Calculated properties

formula & symmetry & functional & shortest distance from S to its first shell of neighbours [Å] & longest distance from S to its first shell of neighbours [Å] \\
\hline
Hg2 Mg1 S6 Zn3 & Cm, monoclinic & hybrid DFT (HSE06) & 2.346 & 2.541 \\